With LDA on PBEsol geometries, we obtain for Zn randomly substituted for W in W (space group Im-3m, no. 229) (defect-to-lattice-site ratio 3.0:100) a Fermi-level DOS per atom of 0.45 states/(eV atom).